Computed values

Crystal, Symmetry, Theory, Lowest optical vibration at Γ in either order [cm⁻¹], Spin-phonon shift at Γ [cm⁻¹]
CsFeF3, C2/c, r2SCAN+U, 46, 2
CaFeF5, P2_1/c, r2SCAN+U, 53, 6